Simulation summary

ωB97M-V//ωB97X-D3(BJ) run on gas-phase dissociative ionization e⁻ + nPrNH2 → CH3CH2CH2NH⁺ (rearranged) + H + 2 e⁻, parent molecule: propylamine finished: thermochemical reaction threshold ΔE(0 K) = 9.34 eV
B2GP-PLYP-D3(BJ)//ωB97X-D3(BJ) run on gas-phase ion-pair formation e⁻ + Ga(OEt)2 → Ga(OEt)⁺ + OEt⁻ + e⁻ (remark: not checked against measurements) finished: thermochemical reaction threshold ΔE(0 K) = 8.94 eV
r²SCAN-D4//ωB97X-D3(BJ) run on gas-phase reaction e + TiClI → TiI + Cl⁺ + 2e (remark: not checked against measurements) finished: thermochemical reaction threshold ΔE(0 K) = 18.00 eV
r²SCAN-D4//ωB97X-D3(BJ) run on YCl2(AsH3)⁺ + Cl + 2e⁻ channel in electron ionization of gaseous YCl3(AsH3) (remark: not checked against measurements) finished: thermochemical reaction threshold ΔE(0 K) = 11.27 eV